zinc-blende CdTe (F-43m) by revPBE+D3(BJ) -> bulk modulus 44 GPa; vs measured: bulk modulus = 42.1 GPa
LiGaS2 (Pna21), (100) surface, 9.8 Å film by PBE0@PBE -> electron affinity 2.84 eV
orthorhombic ordered Ge0.75Si0.25 (Imm2), V_Ge^0 defect (next to 4 Ge), 32-atom supercell by GFN1-xTB (tight binding) -> calculated gap between filled and empty levels 0.000 eV
rhombohedral NiClI (R3m), nanosheet, 2L by hybrid DFT (HSE06) -> net moment 0.67 μB/atom